DFT results

When Cu<sub>2</sub>Ga<sub>3</sub>Y<sub>3</sub> [Cmcm] is calculated with DFT-r2SCAN, the net spin moment is 0.00 μ_B/atom.
When Ga<sub>4</sub>S<sub>9</sub>Sb<sub>2</sub> [P-3c1] is calculated with DFT-HSE06, the net spin moment is 0.00 μ_B/atom.
We ran r²SCAN+rVV10 on K3AsSe3 [P213] and found that its net spin moment is 0.00 μ_B/atom.
When nitratine (NaNO3) [R-3c] is calculated with r²SCAN+rVV10, the net spin moment is 0.00 μ_B/atom.
When O<sub>6</sub>SrW<sub>2</sub> [C2/m] is calculated with r²SCAN+U (remark: the magnetic order is undecided), the net spin moment is 0.22 μ_B/atom.
We ran DFT-r2SCAN on Ti3ZnO [P4/mbm] and found that its net spin moment is 0.00 μ_B/atom.
We ran DFT-r2SCAN on wolframite-type InNbO<sub>4</sub> and found that its net spin moment is 0.00 μ_B/atom.
We ran r²SCAN+rVV10 on ordered ZnTe<sub>0.8</sub>S<sub>0.2</sub> [I-4] and found that its net spin moment is 0.00 μ_B/atom.
We ran HSE06+D3 on GeSbSe [Pnna] and found that its net spin moment is 0.00 μ_B/atom.
We ran r²SCAN+rVV10 on Ag<sub>2</sub>In<sub>2</sub>STe<sub>3</sub> [C2] and found that its net spin moment is 0.00 μ_B/atom.
We ran DFT-r2SCAN on InLuPd [P-62m] and found that its net spin moment is 0.00 μ_B/atom.
We ran r²SCAN+rVV10 on Bi<sub>4</sub>O<sub>18</sub>Sr<sub>2</sub>Ti<sub>5</sub> [P1] and found that its net spin moment is 0.00 μ_B/atom.